CuInSn (space group F-43m, No. 216)
functional: PET-OMat-S (machine-learned potential)
polycrystalline longitudinal elastic wave velocity v<sub>l</sub>: 3.424 km s⁻¹
transverse elastic wave velocity in the polycrystal: 1.587 km s⁻¹
Debye temperature (elastic): 190.0 K

GaBiSe<sub>2</sub> (space group C2/c, No. 15)
functional: r2SCAN meta-GGA
average volume per atom: 25.8 Å³/atom